rhombohedral BaSrRhPb (R3m, rhombohedral) | PET-OMat-S (machine-learned potential) (remark: without LO-TO splitting) | highest-frequency Γ mode without LO–TO splitting: 149 cm-1
orthorhombic ZrMoSi (Pnma, orthorhombic), under biaxial strain of -0.75% in the (001) plane | DFT-r2SCAN | calculated band gap Eg: 0.00 eV
orthorhombic ordered In0.6Ga0.2Al0.2Sb (Imm2, orthorhombic) | PET-MAD-S 1.6 (machine-learned potential) | mean atomic volume: 32.6 Å³ per atom
orthorhombic Cu2ZnPbS2Se2 (Fmm2, orthorhombic) | r2SCAN+SOC | electronic DOS in a window of about ±0.2 eV centered on the Fermi energy: 0.265 states/eV per atom